First-principles data

[DFT-HSE06] AlSc₂Cu₃O₆ [#12]: calculated electronic band gap = 3.54 eV
[DFT-r2SCAN] NaGd2Os5Si5 [P4/nmm]: calculated electronic band gap = 0.00 eV
[DFT-HSE06] TiBa₃O₅ [#130]: calculated electronic band gap = 4.35 eV
[DFT-HSE06] Na₂CaMn₂GeV₂O₁₂ [#142]: calculated electronic band gap = 2.81 eV
[DFT-HSE06] Tm₂SrSe₄ [#62] (remark: 4f levels left out): calculated electronic band gap = 2.18 eV
[DFT-HSE06] AlZnNd₃O₇ [#173] (remark: 4f levels left out): calculated electronic band gap = 4.92 eV
[DFT-HSE06] SrTa₂O₆ (strontium metatantalate) [#123]: calculated electronic band gap = 3.63 eV [observed: SrTa2O6 (orthorhombic, Pnma): band gap = 4.4 eV]
[DFT-HSE06] InAsSe₃ [#36]: calculated electronic band gap = 1.16 eV